Calculated properties

substitutional fluorine impurity (F_O) in an amorphous oxide of In and Zn in the atomic ratio 2:1, E_F = E_C, relative to ½F2 and ½O2, O site with In neighbors at 2.10, 2.18, 2.26 and 2.26 Å in the pristine host by r2SCAN (remark: a learned potential made the glass; not checked against measurements; one site in one model) → defect formation energy, q = +1 -1.76 eV
adsorbate-free buckled-dimer Si(100)-p(2×2) surface, one impact of a neutral 15 eV Ar atom, at normal incidence, aiming point 0.1 Å from the highest Si atom, line of incidence 0.10 Å from surface Si and 1.82 Å from Si at a depth of 1.4 Å, substrate at 0 K by r2SCAN molecular dynamics (remark: not checked against measurements; one trajectory, not a mean) → final translational energy E_f of scattered Ar 0.79 eV, kinetic energy of reflected argon normalised to its impact energy (E/E_0) 5.3 %, polar emission angle of reflected argon, measured from the target normal 49 °, scattering angle of reflected Ar relative to the incident direction 131 °
gaseous BH(OMe)⁺, singlet, cation of: hydrido(methoxo)boron by ωB97X-D3(BJ) → central atom–ligand distance d(B–H) 1.173 Å, distance between B and O 1.212 Å, H–B–O angle 180 °
Ge(100)-(2×1) slab with one OH at the same end of every dimer in a row and one H at the opposite end, surface O atom (bonded to H and Ge; level with the surface's top heavy atom; one of 4 alike) by r2SCAN on r2SCAN+rVV10 geometries → Bader atomic charge q(O) in the electronic ground state -1.23 e, Bader atomic charge q(O) in the core-hole final state, hole charge counted -0.77 e, peak-to-peak variation of the initial-state oxygen 1s shift among like atoms 0.06 eV